Calculated properties

* monoclinic ordered In3P0.5Sb1.5Bi (Cm), +2% uniaxial strain parallel to [001]: GGA-PBEsol volume 34.2 Å³/atom
* monoclinic CoAg3Cu4 (P2/m): GGA-PBEsol polycrystalline longitudinal sound velocity 4.694 km s⁻¹, isotropic aggregate VS 2.296 km s⁻¹, ΘD (elastic) 324.1 K
* C4H20Cl6Ir2O6 (P-1), +0.8% biaxial strain in the (001) plane: HSE06+D3(BJ) calculated direct band gap 3.790 eV
* Ca2AgHgAs2 (P-6m2): MACE-MPA-0 (machine-learned potential) (remark: without LO-TO splitting) highest optical phonon frequency at Γ 184 cm^-1